{"compound": "AuCuRb2Cl6", "space_group": "I4/mmm", "method": "r²SCAN+rVV10", "crystallographic density Dx [g/cc]": 4.18, "energy relative to competing phases [meV/atom]": -3, "E_coh [eV atom⁻¹]": 3.11}
{"compound": "IrNaK2F6", "space_group": "Fm-3m", "method": "r²SCAN+rVV10", "crystallographic density Dx [g/cc]": 4.69, "energy relative to competing phases [meV/atom]": -8, "E_coh [eV atom⁻¹]": 4.15}
{"compound": "AuK3C14", "space_group": "P2", "method": "PBEsol", "crystallographic density Dx [g/cc]": 2.31, "density of states at the Fermi level [per eV per atom]": 0.22}
{"compound": "AgLi5Si2", "space_group": "P-4m2", "method": "r2SCAN", "crystallographic density Dx [g/cc]": 2.86, "energy relative to competing phases [meV/atom]": 41, "E_coh [eV atom⁻¹]": 2.74, "density of states at the Fermi level [per eV per atom]": 0.30}
{"compound": "type-I clathrate Ba4Si23", "method": "r2SCAN", "crystallographic density Dx [g/cc]": 3.58, "energy relative to competing phases [meV/atom]": 71, "E_coh [eV atom⁻¹]": 4.41, "density of states at the Fermi level [per eV per atom]": 0.58}
{"compound": "W4LuNa5O16", "space_group": "I4_1/a", "method": "r2SCAN", "crystallographic density Dx [g/cc]": 5.87, "energy relative to competing phases [meV/atom]": 0, "E_coh [eV atom⁻¹]": 5.86}
{"compound": "SiB3N3H4", "space_group": "Cm", "method": "r²SCAN+rVV10", "crystallographic density Dx [g/cc]": 1.47, "energy relative to competing phases [meV/atom]": 16, "E_coh [eV atom⁻¹]": 5.07}
{"compound": "Bi2Ca2Ba", "space_group": "P-3m1", "method": "r²SCAN+rVV10", "crystallographic density Dx [g/cc]": 5.26, "energy relative to competing phases [meV/atom]": -28, "E_coh [eV atom⁻¹]": 3.48}